{"compound": "KBiP₂S₆", "space_group": "P2₁", "method": "r2SCAN shifted to the HSE06 gap+SOC", "refractive index at 589 nm in a direction 25° from the a axis": 2.71, "b-axis refractive index at 589 nm": 2.75, "refractive index at 589 nm at 27° to the c axis": 2.84}
{"compound": "Na₅GeAs₃", "space_group": "P2₁/c", "method": "r2SCAN shifted to the HSE06 gap", "b-axis refractive index at 589 nm": 3.13, "refractive index at 589 nm at 55° to the c axis": 3.25, "refractive index at 589 nm in a direction 24° from the a axis": 3.66}
{"compound": "copper iron vanadium oxide (Cu₃Fe₄V₆O₂₄)", "space_group": "P1", "method": "r2SCAN+U shifted to the HSE06 gap", "refractive index at 589 nm at 32° to the c axis": 2.11, "refractive index at 589 nm in a direction 22° from the a axis": 2.21, "n(589 nm) at 17° from the b axis": 2.23}
{"compound": "lithium barium uranium nitride (LiBaUN₃)", "space_group": "P2₁/m", "method": "r2SCAN shifted to the HSE06 gap", "refractive index at 589 nm at 19° to the c axis": 2.43, "b-axis refractive index at 589 nm": 2.72, "refractive index at 589 nm in a direction 37° from the a axis": 2.72}
{"compound": "CoP₂O₇", "space_group": "P1̄", "method": "r2SCAN+U shifted to the HSE06 gap", "n(589 nm) at 28° from the b axis": 2.31, "refractive index at 589 nm at 23° to the c axis": 2.50, "refractive index at 589 nm in a direction 22° from the a axis": 2.66}
{"compound": "potassium neptunium oxide (K₆NpO₆)", "space_group": "R3̄", "method": "r2SCAN shifted to the HSE06 gap", "ordinary refractive index at 589 nm": 1.75, "index of refraction for c-polarized light (589 nm)": 1.76}
{"compound": "C12H24MnN6O8", "space_group": "P-1", "method": "r2SCAN+rVV10 shifted to the HSE06 gap", "refractive index at 589 nm in a direction 24° from the a axis": 1.52, "n(589 nm) at 11° from the b axis": 1.68, "refractive index at 589 nm at 21° to the c axis": 1.78}
{"compound": "C26H28Cl2N4O2RuS2", "space_group": "C2", "method": "r2SCAN+rVV10 shifted to the HSE06 gap", "refractive index at 589 nm at 30° to the c axis": 1.76, "b-axis refractive index at 589 nm": 2.04, "refractive index at 589 nm in a direction 26° from the a axis": 2.35}